First-principles data

1. Al$_{2}$Sr$_{7}$Se$_{9}$ [P312, #149], neutral Se-site vacancy ($\mathrm{V_{Se}}$): r2SCAN+rVV10 ΔM$_{tot}$ per vacancy 0.00 Bohr magnetons